Calculated properties

crystal, space group, system, theory, result, measured
LiH3N3C3O3Cl, R3m, -, HISS, "computed direct gap E_g,dir 7.175 eV", -
α′-Ga2S3, Cc, "biaxially strained by +2.4% in the (001) plane, cell otherwise fixed", r²SCAN, static dielectric constant ε_0 9.3, "unstrained Ga2S3 (γ, F-43m): static permittivity 7.5 (298 K, infrared reflectivity)"
GaAl3Y4O12, P-1, -, MACE-MPA-0+D3(BJ) (machine-learned potential), bulk modulus K 193 GPa, -
W3Ru2C2N3, P-6m2, -, PBEsol, magnetic moment 0.04 μB per atom, -